compound  symmetry  theory  remark  result
strontium tin selenide Sr₂SnSe₃  P3̄m1, No. 164  PBEsol  -  elastic constant C13 36.78 GPa; elastic constant C33 75.71 GPa; elastic constant C44 40.50 GPa; ν_VRH 0.258; polycrystalline longitudinal sound velocity 4.108 km s⁻¹; transverse elastic wave velocity in the polycrystal 2.347 km s⁻¹
VPd2Ag  P4/mmm  HSE06  -  elastic constant C13 118.6 GPa; elastic constant C33 208.8 GPa; elastic constant C44 68.01 GPa; ν_VRH 0.349; polycrystalline longitudinal sound velocity 4.650 km s⁻¹; transverse elastic wave velocity in the polycrystal 2.241 km s⁻¹
Y2AuZn  P4/mmm  PBEsol  -  elastic constant C13 58.30 GPa; elastic constant C33 115.2 GPa; elastic constant C44 42.90 GPa; ν_VRH 0.298; polycrystalline longitudinal sound velocity 3.941 km s⁻¹; transverse elastic wave velocity in the polycrystal 2.114 km s⁻¹
Cd₄Zn₂SeTe₅  P3m1, No. 156  PBEsol  -  elastic constant C13 30.17 GPa; elastic constant C33 79.39 GPa; elastic constant C44 14.24 GPa; ν_VRH 0.336; polycrystalline longitudinal sound velocity 3.406 km s⁻¹; transverse elastic wave velocity in the polycrystal 1.693 km s⁻¹
VTiS3Se  P3m1  rVV10  -  elastic constant C13 15.40 GPa; elastic constant C33 48.45 GPa; elastic constant C44 14.03 GPa; largest single-site spin moment (m_max) 0.941 Bohr magnetons; ν_VRH 0.230
Fe7Ni  R-3m  PBEsol  -  elastic constant C13 97.58 GPa; elastic constant C33 347.9 GPa; elastic constant C44 81.59 GPa; largest single-site spin moment (m_max) 2.522 Bohr magnetons; ν_VRH 0.282; polycrystalline longitudinal sound velocity 5.943 km s⁻¹
intermetallic YRh₂Sn  I4/mmm, No. 139  PBEsol  -  elastic constant C13 135.5 GPa; elastic constant C33 196.8 GPa; elastic constant C44 68.70 GPa; direction-averaged Drude plasma frequency 4.536 eV; ω_p (basal plane) 2.486 eV; Drude plasma energy ħω_p along the c axis 7.026 eV
intermetallic TaCo₂Cu  P4/mmm, No. 123  PBEsol  -  elastic constant C13 204.4 GPa; elastic constant C33 350.9 GPa; elastic constant C44 154.2 GPa; direction-averaged Drude plasma frequency 2.789 eV; ω_p (basal plane) 2.885 eV; Drude plasma energy ħω_p along the c axis 2.587 eV
intermetallic Ti₂MoPd  P4/mmm, No. 123  PBEsol  -  elastic constant C13 119.2 GPa; elastic constant C33 284.9 GPa; elastic constant C44 40.05 GPa; ν_VRH 0.367; polycrystalline longitudinal sound velocity 5.535 km s⁻¹; transverse elastic wave velocity in the polycrystal 2.537 km s⁻¹
ordered ZnZr₀.₅Ti₀.₅  P4mm, No. 99  PBEsol  -  elastic constant C13 91.67 GPa; elastic constant C33 158.3 GPa; elastic constant C44 72.04 GPa; direction-averaged Drude plasma frequency 4.118 eV; ω_p (basal plane) 4.562 eV; Drude plasma energy ħω_p along the c axis 3.040 eV
ordered In₀.₂Al₀.₈P  I4̄, No. 82  PBEsol  -  elastic constant C13 63.58 GPa; elastic constant C33 121.3 GPa; elastic constant C44 56.15 GPa; ν_VRH 0.279; empirically predicted hardness H_V 6.472 GPa; polycrystalline longitudinal sound velocity 6.895 km s⁻¹
ordered W₀.₂₅Mo₀.₇₅S₂  P6̄m2, No. 187  LDA  -  elastic constant C13 13.28 GPa; elastic constant C33 65.23 GPa; elastic constant C44 24.37 GPa; ν_VRH 0.200
intermetallic TaRhNi₂  I4̄m2, No. 119  PBEsol  -  elastic constant C13 209.8 GPa; elastic constant C33 377.2 GPa; elastic constant C44 126.3 GPa; direction-averaged Drude plasma frequency 4.013 eV; ω_p (basal plane) 4.029 eV; Drude plasma energy ħω_p along the c axis 3.981 eV
Sr2K2NiO2S2  I4/mmm  PBEsol  -  elastic constant C13 29.27 GPa; elastic constant C33 99.96 GPa; elastic constant C44 27.12 GPa; largest single-site spin moment (m_max) 0.784 Bohr magnetons; ν_VRH 0.290; polycrystalline longitudinal sound velocity 4.945 km s⁻¹
GaSbSe₄  P4̄2c, No. 112  rVV10  -  elastic constant C13 8.79 GPa; elastic constant C33 20.58 GPa; elastic constant C44 6.08 GPa; ν_VRH 0.347
ordered Ge₀.₅Si₀.₅S₂  I4̄, No. 82  r2SCAN  -  elastic constant C13 27.32 GPa; elastic constant C33 49.95 GPa; elastic constant C44 32.71 GPa; ν_VRH 0.217; polycrystalline longitudinal sound velocity 4.394 km s⁻¹; transverse elastic wave velocity in the polycrystal 2.643 km s⁻¹
ScAg₂BSe₄  I4̄, No. 82  PBEsol  -  elastic constant C13 61.97 GPa; elastic constant C33 96.46 GPa; elastic constant C44 8.37 GPa; ν_VRH 0.422; polycrystalline longitudinal sound velocity 3.903 km s⁻¹; transverse elastic wave velocity in the polycrystal 1.431 km s⁻¹
cesium magnesium tin telluride Cs₂MgSnTe₄  I4̄2m, No. 121  PBEsol  -  elastic constant C13 7.57 GPa; elastic constant C33 44.73 GPa; elastic constant C44 8.11 GPa; ν_VRH 0.272; polycrystalline longitudinal sound velocity 2.385 km s⁻¹; transverse elastic wave velocity in the polycrystal 1.336 km s⁻¹
potassium lithium magnesium telluride KLiMgTe₂  P3m1, No. 156  HSE06  -  elastic constant C13 11.41 GPa; elastic constant C33 37.43 GPa; elastic constant C44 13.21 GPa; ν_VRH 0.251; polycrystalline longitudinal sound velocity 3.478 km s⁻¹; transverse elastic wave velocity in the polycrystal 2.006 km s⁻¹
intermetallic TiRuCu  I4mm, No. 107  PBEsol  -  elastic constant C13 152.2 GPa; elastic constant C33 251.1 GPa; elastic constant C44 67.40 GPa; direction-averaged Drude plasma frequency 3.865 eV; ω_p (basal plane) 3.219 eV; Drude plasma energy ħω_p along the c axis 4.909 eV
ordered Sn₀.₅Si₀.₅S₂  I4̄, No. 82  PBEsol  -  elastic constant C13 19.84 GPa; elastic constant C33 34.32 GPa; elastic constant C44 20.75 GPa; ν_VRH 0.238; polycrystalline longitudinal sound velocity 3.362 km s⁻¹; transverse elastic wave velocity in the polycrystal 1.971 km s⁻¹
scandium yttrium nitride ScYN₂  P4/nmm, No. 129  r2SCAN  -  elastic constant C13 92.75 GPa; elastic constant C33 359.3 GPa; elastic constant C44 144.6 GPa; ν_VRH 0.194; polycrystalline longitudinal sound velocity 8.500 km s⁻¹; transverse elastic wave velocity in the polycrystal 5.238 km s⁻¹
CdAl4P4S  R3m  PBEsol  -  elastic constant C13 47.49 GPa; elastic constant C33 156.6 GPa; elastic constant C44 33.05 GPa; ν_VRH 0.295; polycrystalline longitudinal sound velocity 6.713 km s⁻¹; transverse elastic wave velocity in the polycrystal 3.619 km s⁻¹
Zr₂SiN  R3̄m, No. 166  LDA  -  elastic constant C13 151.2 GPa; elastic constant C33 248.3 GPa; elastic constant C44 62.04 GPa; ν_VRH 0.360; polycrystalline longitudinal sound velocity 6.281 km s⁻¹; transverse elastic wave velocity in the polycrystal 2.937 km s⁻¹
MgCd4S5  I-4m2  BEEF-vdW  -  elastic constant C13 44.98 GPa; elastic constant C33 62.97 GPa; elastic constant C44 24.13 GPa; ν_VRH 0.353; polycrystalline longitudinal sound velocity 4.249 km s⁻¹; transverse elastic wave velocity in the polycrystal 2.024 km s⁻¹
Al₅InN₄P₂  R3, No. 146  PBEsol  -  elastic constant C13 57.69 GPa; elastic constant C33 173.3 GPa; elastic constant C44 31.09 GPa; ν_VRH 0.311; polycrystalline longitudinal sound velocity 7.210 km s⁻¹; transverse elastic wave velocity in the polycrystal 3.774 km s⁻¹
HgHfF6  R-3  r2SCAN  doubtful: it relaxed to a cell whose proportions differ from the given one's by over 8%  elastic constant C13 13.41 GPa; elastic constant C33 37.15 GPa; elastic constant C44 20.44 GPa; ν_VRH 0.165; polycrystalline longitudinal sound velocity 1.937 km s⁻¹; transverse elastic wave velocity in the polycrystal 1.227 km s⁻¹
Mg2Zn3SSe4  R3m  PBEsol  -  elastic constant C13 37.17 GPa; elastic constant C33 107.5 GPa; elastic constant C44 15.86 GPa; ν_VRH 0.338; polycrystalline longitudinal sound velocity 4.516 km s⁻¹; transverse elastic wave velocity in the polycrystal 2.235 km s⁻¹
intermetallic In₂PdNi  P4/mmm, No. 123  PBEsol  -  elastic constant C13 127.5 GPa; elastic constant C33 163.2 GPa; elastic constant C44 65.92 GPa; ν_VRH 0.376; polycrystalline longitudinal sound velocity 4.297 km s⁻¹; transverse elastic wave velocity in the polycrystal 1.916 km s⁻¹
AgLa₂LiO₂Se₂  P4̄m2, No. 115  PBEsol  -  elastic constant C13 47.65 GPa; elastic constant C33 88.15 GPa; elastic constant C44 34.30 GPa; ν_VRH 0.275; polycrystalline longitudinal sound velocity 4.353 km s⁻¹; transverse elastic wave velocity in the polycrystal 2.427 km s⁻¹
intermetallic TiIn₃  I4/mmm, No. 139  LDA  -  elastic constant C13 52.33 GPa; elastic constant C33 154.5 GPa; elastic constant C44 47.17 GPa; ν_VRH 0.270; polycrystalline longitudinal sound velocity 4.409 km s⁻¹; transverse elastic wave velocity in the polycrystal 2.475 km s⁻¹
Ca2OS  R-3m  LDA  -  elastic constant C13 52.18 GPa; elastic constant C33 159.9 GPa; elastic constant C44 68.65 GPa; ν_VRH 0.236; polycrystalline longitudinal sound velocity 7.222 km s⁻¹; transverse elastic wave velocity in the polycrystal 4.246 km s⁻¹